AlN (P63mc) with Te on 6.25% of the N sites (3.0×10²¹ cm⁻³), periodic array of neutral dopants, at the undoped r2SCAN lattice, no spin-orbit coupling by TASK on r2SCAN geometries (remark: not checked against measurements; the structure may be peculiar to so small a cell) -> mean energy of the majority-spin Te p level in the valence band (above the valence band edge) -0.11 eV, bottom of the majority-spin Te p level in the valence band (above the valence band edge) -0.66 eV, top of the majority-spin Te p level in the valence band (above the valence band edge) 0.23 eV, filling of the majority-spin Te p level in the valence band 100 %, share on Te of the majority-spin Te p level in the valence band 41 %